double perovskite WMnBa₂O₆ (Fm-3m, No. 225); r²SCAN (remark: not the ground state); Hill-averaged Poisson ratio: 0.287; polycrystalline P-wave velocity: 5.583 km s⁻¹; S-wave velocity of the polycrystalline material: 3.050 km s⁻¹; Debye temperature derived from elastic moduli: 421.6 K
Rb2TaBr6 (Fm-3m), on the lattice of Cs2TaBr6; r²SCAN; Hill-averaged Poisson ratio: 0.245; polycrystalline P-wave velocity: 1.845 km s⁻¹; S-wave velocity of the polycrystalline material: 1.072 km s⁻¹; Debye temperature derived from elastic moduli: 107.8 K
AgPt₄Ba (F-43m, No. 216); PBEsol; Hill-averaged Poisson ratio: 0.355; polycrystalline P-wave velocity: 3.773 km s⁻¹; S-wave velocity of the polycrystalline material: 1.788 km s⁻¹; Debye temperature derived from elastic moduli: 225.4 K
CsAsCl₆ (F-43m, No. 216), same cell size and shape as CsVCl₆; r²SCAN; Hill-averaged Poisson ratio: 0.334; polycrystalline P-wave velocity: 2.116 km s⁻¹; S-wave velocity of the polycrystalline material: 1.056 km s⁻¹; Debye temperature derived from elastic moduli: 110.0 K
PbHgSrBa (F-43m, No. 216); r²SCAN; Hill-averaged Poisson ratio: 0.225; polycrystalline P-wave velocity: 2.765 km s⁻¹; S-wave velocity of the polycrystalline material: 1.647 km s⁻¹; Debye temperature derived from elastic moduli: 164.8 K
KTaO3 (Pm-3m); LDA; Hill-averaged Poisson ratio: 0.246; polycrystalline P-wave velocity: 7.446 km s⁻¹; S-wave velocity of the polycrystalline material: 4.324 km s⁻¹; Debye temperature derived from elastic moduli: 616.6 K; vs experiment: Poisson's ratio 0.27, Debye temperature 311 K (single crystal)
Al₂Si₂O₇ (Fd-3m, No. 227); PBEsol; Hill-averaged Poisson ratio: 0.337; polycrystalline P-wave velocity: 9.956 km s⁻¹; S-wave velocity of the polycrystalline material: 4.939 km s⁻¹; Debye temperature derived from elastic moduli: 814.1 K
C15 Co₂Ti (Fd-3m, No. 227); r²SCAN; Hill-averaged Poisson ratio: 0.284; polycrystalline P-wave velocity: 7.018 km s⁻¹; S-wave velocity of the polycrystalline material: 3.853 km s⁻¹; Debye temperature derived from elastic moduli: 560.5 K